{"compound": "nickel(II) chloride", "space_group": "P6_3mc", "system": "free-standing 2D crystal, 3 layers", "method": "TASK", "ionization potential (IP) [eV]": 7.37}
{"compound": "Br3Gd5O10Se2", "space_group": "C2/m", "system": "antimony incorporated on the selenium sublattice (Sb_Se), 1 in 4", "method": "DFT-PBEsol", "lattice constant a [Å]": 12.30, "lattice parameter b [Å]": 5.477, "c-axis lattice parameter [Å]": 10.09, "average of the 3 shortest interatomic distances from the doping site [Å]": 1.968, "relative change in volume per atom [%]": 0.843}
{"compound": "Bi2MnS4", "space_group": "I4_1/amd", "method": "rMS-RPBEl", "maximum local spin moment [Bohr magnetons]": 4.212}
{"compound": "ordered Ba0.5Sr0.5Al2O4", "space_group": "Imm2", "system": "neutral vacancy on the oxygen sublattice (V_O) (site 2 of 3), 28-atom cell, from the pure elements", "method": "SevenNet-l3i5 (machine-learned potential)", "E_form [eV]": 6.16}